Calculated properties

BN (F-43m), C on B's site next to a vacancy of N, charge +1, spin 1/2, about C3v symmetry, nucleus: N with 4 B at 1.52 to 1.57 Å, 4.09 Å from the atom with the most spin, mean of 3 alike / hybrid DFT (HSE06) / p contribution to the site's PAW-sphere spin magnetisation: 0.009 electrons
cubic In2O3, oxygen-titanium pair (O(i)–Ti(In)), charge +2, spin 1/2, on the In site with 6 O at a mean 2.19 Å, about C1 symmetry, nucleus: O with 1 O at 1.31 Å, 1 Ti at 2.09 Å and 1 In at 2.29 Å, 1.31 Å from the atom with the most spin / hybrid DFT (HSE06) / p contribution to the site's PAW-sphere spin magnetisation: 0.345 electrons
β-Si3N4, cadmium-for-silicon substitution, charge 0, spin 1, about Cs symmetry, nucleus: N with 2 Si at 1.71 Å and 1 Cd at 2.13 Å, 3.22 Å from the atom with the most spin / hybrid DFT (HSE06) / p contribution to the site's PAW-sphere spin magnetisation: 0.446 electrons
α-Al2O3 (R-3c, no. 167), zirconium-yttrium pair (Zr(Al)–Y(Al)), charge -1, spin 1, about C1 symmetry, nucleus: O with 2 Al at 1.74 to 1.83 Å, 1 Zr at 2.10 Å and 1 Y at 2.21 Å, 2.1 Å from the atom with the most spin / hybrid DFT (HSE06) / p contribution to the site's PAW-sphere spin magnetisation: 0.009 electrons